Computed values

We ran HSE06 ΔSCF on r2SCAN geometries on an O atom (neighbours Ga at 1.84 Å (which has 4 O), Ga at 1.90 Å (5 O), In at 2.13 Å (4 O); 3.03 Å from the defect) at interstitial H (charge -1; as H on metal; nearest metals In at 1.7 Å, Zn at 3.0 Å, Ga at 3.2 Å, Zn at 3.4 Å and Zn at 3.5 Å) in InGaZnO4 quenched into the amorphous state at 270 K ps⁻¹ (remark: not checked against measurements; a learned potential made the glass; usually not the lowest form at this charge; without the cell's charged background, about 0.2 eV higher per unit of positive charge) and found that its core-level O 1s binding-energy shift (relative to its element's mean in the defect-free film) is -0.44 eV.